1. amorphous mixed oxide of indium, gallium and zinc in the atomic proportions 2:1:3, O atom (neighbours Ga at 1.85 Å (which has 4 O), In at 2.22 Å (5 O), In at 2.34 Å (6 O)), defect-free, quenched sample 1, 1 eV broadening, energy scale calibrated to ZnO's measured peak: LAK with a full core hole on r2SCAN geometries (remark: not checked against measurements; a learned potential made the glass) peak cross-section of the O K-edge absorption (1st of 4 peaks) 0.82 Mb, peak cross-section of the O K-edge absorption (2nd of 4 peaks) 0.84 Mb, peak cross-section of the O K-edge absorption (3rd of 4 peaks) 0.90 Mb, peak cross-section of the O K-edge absorption (4th of 4 peaks) 0.32 Mb
2. sapphire (Al2O3), Ga–F complex (Ga_Al–F_O), charge 0, spin 1/2, about C1 symmetry, nucleus: Ga with 5 O at 1.93 to 2.25 Å, part of the defect and with the most spin: PBEsol on HSE06 geometries (remark: this charge is never the stable one; the isotropic part lacks core polarization) isotropic ⁶⁹Ga hyperfine coupling a 6843 MHz, axial ⁶⁹Ga hyperfine coupling b (A∥ = a + 2b) 43.9 MHz
3. single-layer AgSbP2S6 with the CuInP2S6 structure, uniform polarization reversal at fixed lattice: GGA-PBEsol (remark: not checked against measurements) switching barrier 1.6 meV per 10-atom cell
4. h-BN in P63/mmc, N on B's site, at the measured lattice, charge -1, spin 1/2, about Cs symmetry, nucleus: B with 3 N at 1.42 to 1.45 Å, 5.25 Å from the atom with the most spin, mean of 2 alike: HSE (remark: a lower, rearranged state exists; in a test radical the isotropic part was over 25% off the all-electron value) principal ¹¹B hyperfine value (smallest in size) 0.47 MHz, principal ¹¹B hyperfine value (middle in size) 0.75 MHz, principal ¹¹B hyperfine value (largest in size) 1.34 MHz, core-polarization part of the isotropic ¹¹B hyperfine coupling -0.23 MHz
5. CH2OH adsorbed on Ru(0001) precovered with 2.0 CH2CHCHCH2 per nm², 1.02 nm² cell: rev-vdW-DF2 (remark: this method missed its lab check on clean surfaces) formation energy (against CH4(g), H2O(g) and H2(g)) 0.96 eV, change in adsorption energy from the clean surface (positive if weaker) 0.18 eV
6. hydroxyl-covered monoclinic ZrO2(001) with 7.5 bridged OH groups per nm², band of the bend of OH bonded to two Zr (the 2nd highest in wavenumber of 4 such; 3 modes per cell) at the reacting site after the step O-H* + HfCl4 → O-HfCl3* + HCl, 1.1 nm² cell: r2SCAN+rVV10 (remark: such values missed their lab check in r2SCAN+rVV10; the product may have lower forms) harmonic wavenumber of the band's lowest mode 727 cm-1, harmonic wavenumber of the band's highest mode 759 cm-1
7. RhCl3(ads) on H-precovered Rh(111) with an H areal density of 11.9 × 10^14 cm⁻², 1.01 nm² cell: RPBE//rev-vdW-DF2 (remark: the same calculation in rev-vdW-DF2 missed its lab check on clean surfaces) adsorption energy (negative if bound) -1.86 eV
8. aqueous cleavage of the Si-N bond of Si(OSi(OH)3)(OH)2-NHSiH3 (a cluster model of nitride with silica on it) by HO2⁻ (keeping its O-O bond), 3 further explicit waters, etchant at 1 mol/L, associative path: ωB97M-V/C-PCM//B3LYP-D4 (remark: this method missed its lab check) Gibbs energy of the product complex relative to the separated reactants (25 °C) -39.9 kJ/mol
9. clean MgO(100), O atom (in C5HF6O2; bonded to C, and to Mg of the surface; accepting an H bond from O; one of 2 alike) of reacted hexafluoroacetylacetone (enol) (split into C5HF6O2 (on Mg) and H (on O)), coverage 0.71 per nm²: r2SCAN on r2SCAN+rVV10 geometries (remark: other products may be lower) Bader charge of O (ground state) -1.23 e
10. H–Si(100)(2×1) with one Si–H bond per dimer atom, band of the bend of CH bonded to two C (the 7th highest in wavenumber of 9 such; one mode per cell) at the reacting site after the step Si-H* + SiPh(OMe)3 → Si-SiPh(OMe)2* + MeOH, 1.2 nm² cell: rev-vdW-DF2 (remark: the product may have lower forms) harmonic wavenumber 838 cm-1
11. CH3OH* dissociation into CH2OH* + H* on the Mo(321) surface at an acac coverage of 1.8 nm⁻², 1.67 nm² cell, acac: acetylacetonate: RPBE//rev-vdW-DF2 (remark: not checked against measurements; the layer has a lower arrangement that the search missed) reaction energy (each species adsorbed separately) -0.04 eV
12. Ge-Ge bond oxidation of GeH(OH)2-GeH3 (germanium cluster model) by H2O2 with HF in aqueous solution, 3 further explicit waters, etchant at 1 mol/L, its parts already together, multistep oxidation: PBE0-D3(BJ)/SMD//B3LYP-D4 (remark: this method missed its lab check) Gibbs energy of the product complex relative to the separated reactants (25 °C) -354.7 kJ/mol
13. clean Ni(111), Mo atom (in ClMoO2; bonded to 2 O and Cl, and to Ni of the surface) of the adsorbed product of the step MoO2Cl2 → MoO2Cl* + Cl*, coverage 1.20 per nm²: PBEsol ΔSCF on r2SCAN+rVV10 geometries (remark: not checked against measurements; the product may have lower forms; less sure for a transition metal in a compound) core-level Mo 3d5/2 binding-energy shift (relative to Mo bonded to 2 O and 2 Cl in gaseous MoO2Cl2, after adding the adsorbate-free surface's work function) -4.49 eV
14. alpha-quartz SiO2 in P3221, Ag on Si's site, charge +1, spin 1, about C1 symmetry, nucleus: O with 1 Si at 1.70 Å and 1 Ag at 2.23 Å, 2.94 Å from the atom with the most spin: HSE (remark: a lower, rearranged state exists; may be spin-contaminated) net p spin on the atom (in its PAW sphere) 0.715 electrons
15. diamond (C), Mg at a substitutional site (Mg_C), net spin 3 μB at charge +1 and 2 μB at charge 0: DD-r2SCAN (remark: such values missed their lab check) emission width at 0 K (electron capture at charge +1) 0.28 eV, emission width at 0 K (hole capture at charge 0) 0.26 eV
16. monoclinic HfO2, vacancy–C complex (Va_O–C_O), on the O site with 4 Hf neighbours at a mean 2.20 Å and the O site with 3 Hf neighbours at a mean 2.08 Å, net spin 1 μB at charge +3 and 0 μB at charge +2, in a metastable form at charge +3: r²SCAN (remark: it has rearranged away from the named sites; one charge is never the lowest (negative U)) mass-weighted displacement ΔQ between the charge states (+3/+2) 3.28 amu^½ Å, largest displacement of an atom between the charge states (+3/+2) 0.17 Å
17. HF2⁻/NH4⁺ attack on the Si–O bond of Si(NH2)2(OH)–OSiH3 (SiON cluster model) in water, 3 further explicit waters, etchant at 1 mol/L, its parts already together, associative path: r2SCAN-D4/SMD//B3LYP-D4 (remark: this method missed its lab check) Gibbs energy of the reactant complex relative to the separated reactants (25 °C) -1.7 kJ/mol, Gibbs energy of the first transition state relative to the separated reactants (Si-F forms, 25 °C) 23.4 kJ/mol, Gibbs energy of the first intermediate relative to the separated reactants (adduct, 25 °C) -40.0 kJ/mol, Gibbs energy of the second transition state relative to the separated reactants (H transfer, 25 °C) -10.0 kJ/mol, Gibbs energy of the second intermediate relative to the separated reactants (adduct, 25 °C) -40.4 kJ/mol, Gibbs energy of the third transition state relative to the separated reactants (Si-F forms, 25 °C) -19.5 kJ/mol
18. cristobalite-like GeSe2 in I-42d, W at an interstitial site (W_i): DD-RSH-CAM (remark: a lower state may be missing; this method missed its lab check on levels) zero phonon line (hole capture at charge +1) 1.48 eV, relaxation energy (hole capture at charge +1) 0.22 eV, mean phonon energy (hole capture at charge +1) 21 meV, lower bound on the Huang Rhys factor (hole capture at charge +1) 10.5, classical barrier to nonradiative capture (hole capture at charge +1) 1.76 eV, emission peak if radiative (hole capture at charge +1) 1.25 eV
19. zinc-blende ZnS, vacancy–Cl complex (Va_S–Cl_S), charge +1, atom: S with 4 Zn at 2.26 to 2.36 Å, 3.8 Å from the defect: PBEsol ΔSCF on r2SCAN geometries (remark: such values missed their lab check, which had only other elements) core-level S 2p binding-energy shift (relative to the perfect crystal) 0.41 eV
20. rutile SnO2 in P42/mnm, Ga on Sn's site next to Nb on Sn's site, charge +1, spin 1/2, about Cs symmetry, nucleus: Ga with 5 O at 1.91 to 2.17 Å, part of the defect, 2.17 Å from the atom with the most spin: HSE (remark: the isotropic part lacks core polarization) isotropic ⁶⁹Ga hyperfine coupling a -34.0 MHz, axial ⁶⁹Ga hyperfine coupling b (A∥ = a + 2b) 0.85 MHz
21. amorphous Ta2O5 with 4.7 OH per nm², reaction O-H* + Zr(NEtMe)4 → O-Zr(NEtMe)3* + HNEtMe (first ligand exchange), 1.27 nm² cell: r2SCAN+rVV10 (remark: one patch of a glass that a learned potential made) length of the new Zr-O bond in the product 2.02 Å
22. amorphous mixed oxide of indium, gallium and zinc in the atomic proportions 3:1:1, In atom (with a share of the trapped electrons; neighbours O at 2.09, 2.10 and 2.11 Å; nearest metal In at 2.74 Å; 1.82 Å from the defect) at an O vacancy (charge 0; the missing O was bonded to 3 In and 1 Zn; nearest metals In at 1.8 Å, In at 2.1 Å, Zn at 2.4 Å, In at 2.4 Å and Ga at 2.9 Å): r²SCAN (remark: such values missed their lab check, which had only other elements; a learned potential made the glass) quadrupole coupling C_Q of ¹¹⁵In -198 MHz, field-gradient asymmetry η 0.58
23. reaction Ir(C2H4)2(Cp)* → Ir(C2H4)(Cp)* + C2H4* on Ir(111) precovered with 5.6 CO per nm², 1.61 nm² cell: RPBE//rev-vdW-DF2 (remark: DFT didn't follow the whole path) energy of the transition state relative to the gas-phase reactant 3.44 eV
24. TaSi2 in P6222, Sc-on-Ta substitution (Sc_Ta): PBEsol on r2SCAN geometries (remark: not checked against measurements) solution energy (against bulk Sc and bulk Ta) 0.09 eV
25. wurtzite GaN in P63mc, H–Sn complex (H_i–Sn_Ga), charge +1, spin 1/2, about Cs symmetry, nucleus: Ga with 4 N at 1.93 to 1.97 Å, 3.2 Å from the atom with the most spin: r2SCAN on HSE06 geometries (remark: this charge is never the stable one; the isotropic part lacks core polarization; in a test radical the isotropic part was over 25% off the all-electron value) isotropic ⁶⁹Ga hyperfine coupling a -12.3 MHz, axial ⁶⁹Ga hyperfine coupling b (A∥ = a + 2b) -0.80 MHz
26. fluorinated TiO2(101) (anatase) bearing 5.2 terminal F/nm² and 5.2 bridging F/nm², etch step *TiF2 + HF(g) → *TiF2-F + H (on 1 O) (HF splitting its H-F bond), 1.16 nm² cell: r2SCAN+rVV10 (remark: not checked against measurements) adsorption energy before reaction (negative if bound) -0.26 eV, reaction energy (from the separated reactants to the product) 0.40 eV
27. yttrium-doped wurtzite AlN (8.33% of cation sites), (0001) film at +2% biaxial strain, one quasi-random Al44Y4N48 cell, uniform polarization reversal through the layered hexagonal structure: DFT-LDA spontaneous polarization (half the charge switched along c) 116.8 μC/cm²
28. clean In0.5Ga0.5As(110) surface, etch step *GaCl2 + HCl(g) → *GaCl2-Cl + H (on 1 As), where Cl is shared with Ga (HCl splitting its H-Cl bond; once the site has reacted with 2 HCl), 1.46 nm² cell: r2SCAN+rVV10 (remark: the alloy is an ordered stand-in; the reference surface relaxed to a lower form; the site starts with other ligands than the equation's) length of the new Ga-Cl bond in the product 2.35 Å
29. C_i near SiO2/4H-SiC on the polar (0001) and (0001̄) faces (model 3), 3.6 Å into the 4H-SiC from interface 2, the C face, (000-1), of 4H-SiC against SiO2, bonded to 1 C + 3 Si at charge +2, bonded to 1 C + 3 Si at charge -2: HISS (remark: one site in one model; includes a wider rearrangement of the stack; not converged with the cell's size; its depth differs with its charge; the same calculation in HSE06 missed its lab check) effective correlation energy U (charge -1) 1.00 eV
30. polar orthorhombic ZrO2 (space group Pca2_1) with 6.25% of the cations replaced by La and 6.25% by Ta, clamped to the polar phase's (001) plane at 0% biaxial strain, in its own lowest orientation, one quasi-random Zr28La2Ta2O64 cell: HSE06 on r2SCAN+rVV10 geometries (remark: not checked against measurements) computed band gap (counting any defect levels) 5.22 eV
31. 4H-SiC(11-20):H surface, reaction AlCH3(g) + H* → AlH(CH3)* (insertion in a surface bond) at a surface Si atom, 1.07 nm² cell: r2SCAN+rVV10 (remark: its k-points omit Γ, so the gap may be too wide) highest occupied level of the slab (before the step, relative to vacuum) -5.60 eV, lowest unoccupied level of the slab (before the step, relative to vacuum) -1.64 eV
32. gaseous CH3CH2NCH2, 10 Pa in 100 Pa of N2: unimolecular rate theory on ωB97M(2)//PBE0-D3(BJ) (remark: the same calculation in ωB97M-V missed its lab check on main-group rates; faster routes may be missing) log10 of an upper bound on the total one-step unimolecular decomposition rate in s⁻¹ (100 °C) -24.1, log10 of an upper bound on the total one-step unimolecular decomposition rate in s⁻¹ (200 °C) -15.0, log10 of an upper bound on the total one-step unimolecular decomposition rate in s⁻¹ (300 °C) -9.2, log10 of an upper bound on the total one-step unimolecular decomposition rate in s⁻¹ (400 °C) -5.3, temperature at which an upper bound on the total one-step unimolecular decomposition rate reaches 0.01 s⁻¹ 525 °C